{"compound": "tetragonal RhNiTeO6", "space_group": "P4_2nm, No. 102", "method": "PBEsol+U", "piezoelectric d coefficient for hydrostatic loading [pC/N]": 0.1, "minimum principal strain per unit electric field along the polar axis [pC/N]": -0.4, "maximum shear piezoelectric coefficient [pC/N]": 5.3, "maximum thickness-shear mode (TSM) coupling k² [%]": 1.4}